DFT results

- CH<sub>3</sub>N(CH<sub>3</sub>)CH<sub>2</sub>C(CH<sub>2</sub>)O_ads on copper (111): rev-vdW-DF2 (remark: this method missed its lab check) energy of formation from CH<sub>4</sub>(g), H<sub>2</sub>O(g), NH<sub>3</sub>(g) and H<sub>2</sub>(g) 4.96 eV
- one K atom on free-standing monolayer 1H-MoS2 with a 21.8° tilt boundary of pentagons and heptagons, with Mo-Mo bonds, where it lands, in a periodic sheet of 120 atoms: r2SCAN+rVV10 (remark: the cell has a second, opposite boundary) E<sub>HOMO</sub> vs. vacuum level on the side with the atom -4.95 eV, lowest unoccupied molecular orbital (LUMO) energy with respect to the vacuum on the atom's side of the sheet -4.73 eV
- reaction NiCl<sub>2</sub>* + H* → NiCl* + HCl* on Ni-terminated δ-Ni<sub>2</sub>Si(100) (axes b < a < c): harmonic transition-state theory on rev-vdW-DF2 (remark: this method missed its lab check on barriers; the saddle has no imaginary mode on a rigid slab) lg(k<sub>f</sub>/s⁻¹) at 200 °C, site-normalised, unit coverages 1.4, lg(k<sub>f</sub>/s⁻¹) at 300 °C, site-normalised, unit coverages 3.5, lg(k<sub>f</sub>/s⁻¹) at 400 °C, site-normalised, unit coverages 5.0, log10 of the site-normalized backward rate constant in s⁻¹ at unit coverages, 300 °C 10.4
- intermediate of the gas-phase oxidative addition RhCp + Si2H6 → Rh(SiH3)2Cp, total spin 1, having the pre-existing bonds as well as the new ones: ωB97X-D3(BJ) entropy difference ΔS vs. free reactants (298 K, 1 bar) -148.4 J/(mol K), Rh–H bond length (additional bond between the reactants) 1.84 Å, Mayer bond order for the additional inter-reactant Rh-H bond 0.29, Hirshfeld partial charge summed over the first reactant's atoms 0.11 e, excess of spin-up over spin-down electrons on the first reactant's atoms 1.81